DFT results

Calculations on MnAgAl2 (space group P4/mmm, #123) with r²SCAN yield a shear modulus of elasticity of 61.1 GPa, a Young modulus of 154 GPa, a ν of 0.26, a mass density of 6.01 g/cm3, a K of 106 GPa and an AU of 0.69.